Calculated properties

| formula | symmetry | case | functional | calculated band gap [eV] |
|---|---|---|---|---|
| (11-20)-oriented Sc2PAs surface | P63/mmc, hexagonal | thickness t = 5.6 Å | HSE06 hybrid DFT | 0.56 |